At the DFT-r2SCAN level, TaVS (P2₁/c) shows a bare plasma frequency ω_pl of 2.98 eV, a root-mean-square Fermi velocity of 3.10 ×10⁵ m/s, a ρ_0 × λ of 18.3 ×10⁻¹⁶ Ω m², a plasma frequency along the direction where it is lowest of 2.87 eV, a highest plasma frequency ω_p in any direction of 3.16 eV and a ρλ along the most favorable axis of 16.8 ×10⁻¹⁶ Ω m².